{"compound": "trigonal ZnS (zinc(II) sulfide)", "space_group": "No. 156", "system": "-1% biaxial strain in the (10-10) plane", "method": "HSE06", "computed minimum direct band gap [eV]": 3.329, "strain energy [meV atom⁻¹]": 1.695, "mean in-plane normal stress in the tension-positive convention [GPa]": -1.373, "experiment": "unstrained ZnS (β, F-43m): band gap 3.6 eV (0 K)"}
{"compound": "tetragonal TaNbSn", "space_group": "No. 107", "method": "rVV10", "computed band-gap energy [eV]": 0.00}
{"compound": "rhombohedral MgPt3Se8", "space_group": "No. 166", "method": "rVV10", "cell volume per atom [A^3/atom]": 23.0}
{"compound": "Pt4Ni6LiAu", "space_group": "I4/mmm", "system": "on the lattice of Pt4Pd6LiAu", "method": "PBEsol+DMFT", "maximum long-time d-shell magnetic moment in the paramagnetic phase [Bohr magnetons]": 0.567, "largest unscreened (instantaneous) d-shell local moment [Bohr magnetons]": 1.076, "quasiparticle mass renormalisation": 2.359}
{"compound": "monoclinic CsAcSeS", "space_group": "No. 10", "method": "PBEsol+SOC", "remark": "doubtful: it includes the strain energy of another functional's geometry", "E_f [eV atom⁻¹]": -1.81}
{"compound": "trigonal Ta4Ti2C3", "space_group": "No. 156", "method": "r2SCAN-L", "remark": "doubtful: it includes the strain energy of another functional's geometry", "E_f [eV atom⁻¹]": -0.67}
{"compound": "cubic ordered Ba0.75Sr0.25O", "space_group": "No. 221", "system": "+4.5% shear strain between [110] and [001]", "method": "ωB97X", "computed minimum direct band gap [eV]": 8.359}
{"compound": "trigonal BiSF", "space_group": "No. 156", "method": "rVV10", "remark": "without LO-TO splitting", "highest Γ-point phonon frequency [1/cm]": 271}